First-principles data

1. hexagonal TeZn [P63mc, #186], Zn-site Sc, 1/18 substitution: DFT (LDA) (remark: doubtful: it includes the strain energy of another functional's geometry) substitution energy -0.54 eV
2. Pd2AgSn4 [R-3m], As substituting for Sn (10-fold site), 1 in 16: vdW-DF-cx (remark: doubtful: it includes the strain energy of another functional's geometry) substitution energy 0.41 eV
3. SrCaBi6 [P4/mmm], Y substituting for Sr, 1 in 4: DFT-HSE06 substitution energy 0.14 eV
4. orthorhombic Ag2HgLa4Sn [Pmmm, #47], Sn-site Sb, 1/4 substitution: DFT-r2SCAN substitution energy -0.69 eV